La2Mo2O7 (Pnnm) by r2SCAN+U -> elastic constant (C44) 59.8 GPa, elastic constant (C55) 66.3 GPa, elastic constant (C66) 41.8 GPa